Computed values

With r2SCAN meta-GGA, we obtain for a neutral missing tin atom in orthorhombic Ba$_{3}$Ag$_{4}$Sn$_{4}$ [Immm, orthorhombic] (tin-rich environment) a ΔE$_{f}$ of 1.6 eV.
Calculations on AgHg2GaTe4 [I-42m] with r²SCAN with spin-orbit coupling yield an E$_{inv}$ (r2SCAN, negative for inverted bands) of 0.08 eV.